Task: estimate the r²SCAN result for TaVPt6 [P4/mmm, no. 123].
Answer: fractional change in magnetic moment per fractional change in volume 0.53 and bulk modulus B 259 GPa